a shorted capacitor of polar (Pca21) Hf0.5Zr0.5O2 (001) between RuAl(110) electrodes (8 cation planes thick, ordered alloy, CsCl-type RuAl strained to fit the film, abrupt single-domain model, polarization counted from cubic fluorite, polarized from bottom to top, with one O moved from the film's outermost layer into the electrode at the top interface, one per 79 Å², neutral cell) was studied in LDA on r2SCAN+rVV10 geometries (remark: not checked against measurements; an unfinished lab check has two electrodes in the wrong order), where its energy to transfer that O atom into the electrode equals 2.21 eV.
cation–anion codoped Pca2₁ HfO2 (Al on 3.12% of cation sites, F on 1.56% of anion sites) (zero stress, single Hf31AlO63F SQS cell, homogeneous polarization switching with polar and spacer layers interchanged) was studied in r²SCAN (remark: not checked against measurements), where its ferroelectric switching energy barrier equals 53.1 meV per formula unit, its ΔE between final and initial polarization states, E_final − E_initial, with dopants kept on their original sites equals 14.0 meV per formula unit and its Ps = ΔP/2 along the c axis equals 47.9 μC cm⁻².
a polar o-phase (Pca21) Hf0.5Zr0.5O2 (110) film with 8 layers of metal ions and vacuum on both sides (polar axis: c, ordering: alternate Hf/Zr planes, surface substitution: O → 2 Cl, count on each face: 1 per 37 Å² cell) was studied in r2SCAN+rVV10 (remark: not checked against measurements), where its relative polar displacement (film center/bulk, along P_bulk) equals 88 %, its in-plane cation–anion polar displacement magnitude δ∥ at the film center equals 0.254 Å and its absolute value of the out-of-plane polar displacement u_OOP (cations relative to anions, slab centre) equals 0.000 Å.
A Ga atom (bonded to 4 O at 1.81 to 1.86 Å) in low-density a-InGaZnO4 (ρ = 4.75 g/cm³) (quenched sample no. 4, free of defects) was studied in HSE06 on r2SCAN geometries (remark: such values missed their lab check; a learned potential made the glass), where its nuclear quadrupole coupling constant C_Q of ⁷¹Ga equals 18.4 MHz.